Computed values

Calculations on Sc2Ba2P2O in I4/mmm, tetragonal with DFT (r2SCAN) yield a formation energy of -1.91 eV per atom.